First-principles data

Formula  Space group  System  Method  Remark  Result
low-cristobalite SiO2 (101) facet terminated by single silanols at 4.9/nm²  -  C atom (in a molecule with no bond to the surface; bonded to 2 H, N and C; one of 2 alike) of intact adsorbed SiMe3(NEt2), adsorbed at an areal density of 0.61/nm²  HSE06 ΔSCF on r²SCAN+rVV10 geometries  not checked against measurements  core-level C 1s binding-energy shift (relative to C bonded to 2 H, N and C in gaseous SiMe3(NEt2)) -0.04 eV
amorphous oxide with a metal composition of In:Ga:Zn = 3:2:1  -  O atom (bonded to 2 In and 2 Ga; 2.57 Å from the defect) at an O vacancy holding one H (charge +1; as H on metal; the missing O was bonded to 2 In and 1 Ga; nearest metals Ga at 1.8 Å, In at 2.2 Å, In at 2.3 Å, In at 3.6 Å and Ga at 3.7 Å)  r2SCAN  such values missed their lab check; a learned potential made the glass  ¹⁷O quadrupole coupling C_Q (eQV_zz/h) 1.03 MHz; η_Q 0.72
gaseous NCl2Br  -  name: bromodichloroamine  binary-encounter-Bethe (BEB) theory on G0W0 levels//ωB97X-D3(BJ)  not checked against measurements  Maxwellian electron-impact ionization rate coefficient at T_e = 2 eV 2.8e-16 m³/s; Maxwellian electron-impact ionization rate coefficient at T_e = 3 eV 2.5e-15 m³/s; Maxwellian electron-impact ionization rate coefficient at T_e = 5 eV 1.7e-14 m³/s; Maxwellian electron-impact ionization rate coefficient at T_e = 10 eV 9e-14 m³/s
an extra Sn atom in amorphous La2O3  -  charge +4, Fermi level at mid-gap, mean over cells' lowest sites  r2SCAN  not checked against measurements; a learned potential made the glass; the glass settled further in some cells  E_sol vs. bulk Sn 0.41 eV; solution energy relative to an isolated Sn atom -2.72 eV
free-standing (101) slab of tetragonal (P42/nmc) Hf0.5Zr0.5O2 with 6 cation layers  -  indexed on a 3.6 × 3.6 × 5.2 Å cell, Hf and Zr in alternate planes, with 2 H2O taken up on each face, doped with 2 Gd for Hf and 1 O vacancy per 45 Å² cell, dopants in the outermost cation layer at the face with the higher vacuum level before doping  r²SCAN+rVV10  this method missed its lab check  segregation energy relative to the film center (negative if favorable) -0.450 eV per Gd
amorphous oxide with a metal composition of In:Ga:Zn = 2:1:3  -  O atom (neighbours Zn at 1.94 Å (which has 4 O), Zn at 2.03 Å (4 O), In at 2.10 Å (6 O), Zn at 2.13 Å (4 O)), quenched, defect-free, sample ID 2, 1 eV broadening applied, energy calibrant: measured ZnO peak  r²SCAN with a full core hole  not checked against measurements; a learned potential made the glass  absorption cross-section at the only O K-edge peak 1.11 Mb
cyclo[CH(SiI2)CHCHCHCH] adsorbed on the mixed Si/Ti termination of C54-TiSi2(131), axes labelled a < b < c  -  -  rev-vdW-DF2  some starts fell apart, so it may be short-lived  intra-adsorbate Si–C bond length 1.95 Å; maximum C–C bond distance in the adsorbate 1.56 Å
short-circuited Mo(110)/Hf0.5Zr0.5O2(001)/Mo(110) capacitor with a polar Pca2_1 film  -  8-cation-layer monodomain film, cation-ordered, sharp interfaces, bcc Mo electrodes strained to the film lattice, 1/2 excess H per terminal cation at the top interface, P referenced to cubic fluorite and directed away from the top electrode  PBEsol on r²SCAN+rVV10 geometries  not checked against measurements  out-of-plane electric field E_z inside the film (negative if antiparallel to P) -0.1 MV/cm
amorphous In-Ga-Zn oxide (In:Ga:Zn = 10:1:1)  -  Zn atom (bonded to 4 O; 2.95 Å from the defect) at interstitial H (charge -1; as a hydroxyl; nearest metals In at 2.6 Å, In at 2.6 Å, In at 2.8 Å, In at 2.9 Å and Zn at 2.9 Å)  r2SCAN  such values missed their lab check; a learned potential made the glass; metals trap two of the electrons, and in HSE06 such forms are almost never as stable as charge +1; includes a lasting rearrangement of the glass  C_Q(⁶⁷Zn) 29.0 MHz; η_Q 0.29
amorphous La2Si2O7 with one added Zn atom  -  averaged over the lowest-energy site in each cell  HSE06 on r²SCAN geometries  not checked against measurements; a learned potential made the glass  (2+/0) CTL above the VBM 4.30 eV
Ga_Si near the interface of the SiO2-capped polar faces of Al0.25Ga0.75N  -  1.8 Å into amorphous SiO2 from interface 1 (metal-polar Al0.25Ga0.75N(0001)/SiO2), site bonded to 4 O  HISS  one site in one model; the same calculation in HSE06 missed its lab check  thermodynamic charge transition level ε(0/-1) referenced to the Al0.25Ga0.75N valence band maximum 1.33 eV
rutile (titanium dioxide)  -  Os_Ti center, charge +2, spin 1, about C2h symmetry, nucleus: Ti with 6 O at 1.84 to 2.09 Å, 3.05 Å from the atom with the most spin, mean of 2 alike  DD-PBE0 on HSE06 geometries  hardly checked against measurements for such a metal  isotropic hyperfine parameter a for ⁴⁷Ti -5.92 MHz; A_dip(⁴⁷Ti) (A∥ = A_iso + 2A_dip) -0.70 MHz
bare Cu(111)  -  surface Cu atom (bonded to 9 Cu, and to Ge of the adsorbate; level with the adsorbate-free surface's top heavy atom) beside intact adsorbed Ge(OMe)4, coverage 1.14 per nm²  RPBE ΔSCF on r²SCAN+rVV10 geometries  its lab check passed, but had no case like this; at best metastable, as a reacted form is lower  BE(Cu 2p3/2) relative to the Fermi edge with single-line experimental calibration 932.91 eV; Cu 2p3/2 BE shift from the substrate signal 0.10 eV
Cd adatom on a free-standing 1T-TiS2 monolayer containing a single top-layer S vacancy  -  -  r²SCAN+rVV10  this method missed its lab check  binding strength at the deepest site, measured from the isolated atom (positive if bound) 1.16 eV; E_TS (through-sheet penetration, free atom = 0) 1.27 eV; formation energy at the most stable site, referenced to bulk Cd 0.17 eV; E_f of the penetration transition state (μ_Cd = bulk Cd) 2.60 eV; energy of the most strongly bound site measured from the adatom state on the pristine sheet -0.50 eV; transition-state energy for passing through the sheet, relative to an adatom on the pristine sheet 1.93 eV
amorphous Y2O3 with one added Mo atom  -  q = +6, midgap Fermi level, mean over the most stable site in each supercell  HSE06 on r²SCAN geometries  not checked against measurements; a learned potential made the glass; the glass settled further in some cells  solution energy relative to an isolated Mo atom -3.72 eV
germanium  -  Li_Ge center  HSE06  -  d_NN(Li–Ge) at q = -1 2.32 Å; off-center distance of the Li dopant, charge state -1 0.32 Å; d_NN(Li–Ge) at q = -2 2.32 Å; off-center distance of the Li dopant, charge state -2 0.34 Å; d_NN(Li–Ge) at q = -3 2.26 Å; off-center distance of the Li dopant, charge state -3 0.32 Å
Re4 cluster adsorbed on clean GaAs(110)  -  lowest-energy structure lying parallel to the surface  r²SCAN+rVV10  may include a change of the surface itself; the flat form isn't level  minimum intra-cluster Re-Re bond length 2.32 Å; min. distance to a surface gallium atom 2.52 Å; net Bader charge of the cluster 0.78 e; Hirshfeld net spin population N↑ − N↓ of the cluster 0.0 μB; adhesion energy relative to the free cluster frozen in its supported geometry (positive = bound) 10.69 eV
amorphous In-Ga oxide (In:Ga = 1:1)  -  O atom (bonded to 3 Ga; 3.24 Å from the defect) at an O vacancy holding one H (charge -1; as H on metal; the missing O was bonded to 3 In and 1 Ga; nearest metals In at 1.6 Å, Ga at 1.7 Å, In at 2.4 Å, In at 2.4 Å and Ga at 3.6 Å)  HSE06 on r²SCAN geometries  such values missed their lab check; a learned potential made the glass; metals trap two of the electrons, and in HSE06 such forms are almost never as stable as charge +1  ¹⁷O quadrupole coupling C_Q (eQV_zz/h) 7.24 MHz
(-111)-oriented monoclinic HfO2 with a hydroxylated surface holding 2.3 terminal OH, 2.3 bridged OH and 2.3 H2O per square nanometre  -  C atom (in C8H25N4Sn; bonded to 3 H and N; C-N 1.47 Å; one of 2 alike) of reacted Sn(NMe2)4 (turned into C8H25N4Sn (with H from the slab, on Hf and O)), adsorbed at an areal density of 0.76/nm²  HSE06 ΔSCF on r²SCAN+rVV10 geometries  not checked against measurements; other products may be lower  C 1s binding energy shift with respect to C bound to 3 H and one N in gas-phase TDMASn -0.10 eV
3R-like MoSi2N4 homobilayer with the stacking sequence AbBcBbA BcCaCcB  -  biaxial strain of -2%, stacking sequence read from the bottom up, capital letters denote anions  LDA  not checked against measurements  valence band maximum with respect to the top-surface vacuum level -5.725 eV; conduction band edge with respect to the vacuum level above the slab -3.572 eV
HBr(ads) on the mixed Mo–Si termination of tetragonal MoSi2(110)  -  -  r²SCAN+rVV10//rev-vdW-DF2  the same calculation in rev-vdW-DF2 missed its lab check  chemisorption or physisorption energy (negative if bound) -0.63 eV
polar o-phase (Pca21) HfO2 (100) film with 6 layers of metal ions and vacuum on both sides  -  c as the polar axis, adsorbate-free 1×2 supercell of area 51 Å² containing 1 Ca_Hf and 1 V_O, dopants in the second cation layer from the surface  LDA on r²SCAN+rVV10 geometries  the same calculation in r2SCAN+rVV10 missed its lab check; includes a move of the O vacancy to the surface; the doped film is only metastable with the dopants in the middle; includes a rearrangement of a face with the dopants in the middle  segregation energy of Ca from the film's middle, negative if favorable -0.838 eV per Ca
indium gallium zinc oxide  R3m  Ag_In center, chemically ordered model, uncharged defect, 2 unpaired e⁻  HSE06  -  smallest eigenvalue of the on-site force-constant matrix of Ag 13.1 eV/Å²; intermediate principal on-site spring constant k_mid of silver 18.9 eV/Å²; largest eigenvalue of the on-site force-constant matrix of Ag 18.9 eV/Å²
gaseous Si(O)MeCl  -  name: chloro(methyl)oxosilicon  binary-encounter-Bethe (BEB) theory on G0W0 levels//ωB97X-D3(BJ)  not checked against measurements  total electron ionization cross section at 12 eV 0.125 Å²; total electron ionization cross section at 15 eV 1.07 Å²; total electron ionization cross section at 20 eV 3.52 Å²; total electron ionization cross section at 30 eV 7.06 Å²; total electron ionization cross section at 50 eV 10.0 Å²; total electron ionization cross section at 70 eV 10.7 Å²
orthorhombic Hf0.5Zr0.5O2 capacitor with TiN(111) electrodes and an excess of 5.6 oxygen atoms per nm²  -  Ti atom (bonded to 4 N at 2.05 to 2.13 Å and 2 O at 2.14 to 2.21 Å; bonded to the added N; in the electrode's outer plane that the polarization points towards) at N on O's site (1.5 Å outside the electrode's outer plane that the polarization points towards) in a stack  LAK ΔSCF on r²SCAN geometries  atoms' shifts narrowly missed their lab check; one small model of the interface; the oxide has a head-to-head domain wall  XPS binding-energy shift of Ti 2p from the same atom's defect-free value -0.01 eV
initially clean Ir(100) after adsorption of 6.8 Br atoms per nm²  -  reaction 1/2 Br2(g) → Br(surface), 1.18 nm² supercell  r²SCAN+rVV10  this method missed its lab check  average reaction energy from zero to this coverage -2.22 eV; mean ΔE_rxn from 3.4 nm⁻² up to this coverage -2.14 eV
transition state of the gas-phase oxygen transfer RhH(PF3)3 + N2O → RhH(O)(PF3)3 + N2  -  triplet-state reaction, step 2 out of 2  ωB97X-D3(BJ)  -  absolute value of the imaginary frequency 647 cm-1; Hirshfeld charge of the first reactant fragment 0.38 e; summed atomic spin populations Σρ_spin of the reactant 1 fragment 1.00
bare (0001)-oriented β-Si3N4 surface  -  C atom (in C2H6N; bonded to 3 H and N; 1.7 Å above the adsorbate-free surface's top heavy atom) of reacted Ti(NMe2)4 (split into C6H18N3Ti (on N and Si) and C2H6N (on Si)), adsorbed at an areal density of 0.67/nm²  r²SCAN ΔSCF on r²SCAN+rVV10 geometries  its lab check passed, but had no case like this; the surface is metastable, as it has a lower form; other products may be lower  E_B(C 1s) (adsorbate-free surface E_vac = 0, calibrated to one experimental line) 290.39 eV
amorphous In-Ga-Zn oxide (In:Ga:Zn = 1:2:1)  -  In atom (with a share of the trapped electrons; neighbours O at 2.11, 2.25, 2.40 and 2.42 Å; nearest metal Ga at 2.63 Å; 1.39 Å from the defect) at an O vacancy with one H 3.9 Å away (charge -1; as H on metal; the missing O was bonded to 1 In and 2 Ga; the metals nearest to the vacant site are In at 1.4 Å, Ga at 1.7 Å, Zn at 2.2 Å, Ga at 2.8 Å and Zn at 3.6 Å)  HSE06 on r²SCAN geometries  such values missed their lab check, which had only other elements; a learned potential made the glass; metals trap two of the electrons, and in HSE06 such forms are almost never as stable as charge +1  ¹¹⁵In NQCC (C_Q) -515 MHz; η_Q 0.17
Si-Cl scission by HF2⁻ (aq., Si(SiH3)3-Cl cluster for post-halogen-etch Si)  -  associative attack at 1 molar etchant, with 4 more water molecules included explicitly  B3LYP-D4/C-PCM  this method missed its lab check; rough, as its top isn't a saddle  Gibbs free energy increase at 25 °C between the two points that define the ωB97M-V barrier 34.8 kJ/mol
ZnSe (F-43m) with Cl on 3.12% of the Se sites (6.9×10²⁰ cm⁻³)  -  periodic array of neutral dopants, at the undoped r2SCAN lattice, no spin-orbit coupling  TASK on r²SCAN geometries  not checked against measurements  VBM shift upon doping, with host-core alignment -0.077 eV; VBM spectral weight 96 %; chlorine character of the valence band edge 0.5 %; dopant-induced CB edge shift (host-core reference) -0.120 eV; CBM spectral weight 99 %; proportion of the CBM wavefunction residing on Cl 1.4 %
diffusion of the pair of substitutional Cl and a vacancy on N sites in bulk rock-salt TiN  -  -  PBEsol  not checked against measurements  migration energy (E_m) 3.47 eV